First-principles data

- K3Ge(OH)S3·H2O (space group P-1, #2): DFT-r2SCAN electron Frohlich coupling 3.62, electron polaron binding 89 meV, electron polaron mass 1.0 m_e, hole Frohlich coupling 13.8, mean longitudinal polar phonon 23 meV
- Pd2CaP2 (space group I4/mmm, #139): DFT-r2SCAN highest mode slope 9.2 cm-1/GPa, highest mode Gruneisen parameter 2.44, least Gruneisen parameter of modes from 50 cm-1 1.64, bulk modulus 121 GPa
- BaLa2ZnS5 (space group I4/mcm): DFT-r2SCAN mean phonon frequency (Ba) 71 cm-1, mean phonon frequency (La) 108 cm-1, mean phonon frequency (Zn) 158 cm-1, mean phonon frequency (S) 207 cm-1
- Nb2Cs5S4Cl9 (space group Immm, #71), n-type carriers: r2SCAN with spin–orbit coupling (remark: The electrons are so heavy that they may hop rather than move in bands, which the calculation assumes) Seebeck coefficient at 300 K (doping 1e+18 per cm³) -701 μV/K, Seebeck coefficient at 300 K (doping 1e+19 per cm³) -502 μV/K, Seebeck coefficient at 300 K (doping 1e+20 per cm³) -302 μV/K, Seebeck coefficient at 300 K (doping 1e+21 per cm³) -93 μV/K